* LiBaInCl$_6$ in P312, No. 149, (11$\bar{2}$0) facet, slab thickness = 9.9 Å: r²SCAN+SOC (remark: doubtful: it includes the strain energy of another functional's geometry) surface energy σ 0.3 J m-2
* SnPb₂STeSe in Cmcm, orthorhombic: MACE-MPA-0 (machine-learned potential) (remark: doubtful: the cell and its end members may not have kept one structure) formation energy referenced to the I4/mmm phases of Pb$_2$SnSSe$_2$ and Pb$_2$SnSTe$_2$ 13.57 meV atom⁻¹
* CrFe$_2$Rh in I4/mmm, No. 139, (100) facet, slab thickness = 3.6 Å: BLYP+SOC WF 4.3 eV
* K5AuO2Te in P4/mmm, neutral K vacancy (10-fold site), 36-atom cell, from the pure elements: GGA-PBEsol defect formation enthalpy ΔH$_f$ 2.2 eV